First-principles data

DFT-r2SCAN gives Sn incorporated on the As sublattice (Sn$_\text{As}$) in zirconium lead arsenide (Zr$_5$Pb$_3$As) [P6$_3$/mcm] (1-in-4 replacement) a density of states within about 0.4 eV of the Fermi level of 0.501 states/eV per atom.
DFT-HSE06 gives a neutral Ca self-interstitial (Ca$_\text{i}$) in SrCa$_2$Ag$_9$ intermetallic [C2/m] (pure-element reservoirs, 36-atom supercell) (remark: doubtful: it includes the strain energy of another functional's geometry) a formation energy of 2.32 eV.
DFT-r2SCAN predicts that Fe incorporated on the Cu sublattice (Fe$_\text{Cu}$) in a sheet of copper chromium sulfide (Cu$_2$CrS$_4$) (1-in-8 replacement) (remark: doubtful) has a substitution energy of -0.87 eV.
DFT-r2SCAN gives Au incorporated on the Mg sublattice (Au$_\text{Mg}$) in magnesium carbide (MgC$_2$) [P4$_2$/mnm] (1-in-16 replacement) a calculated gap between filled and empty levels of 0.605 eV.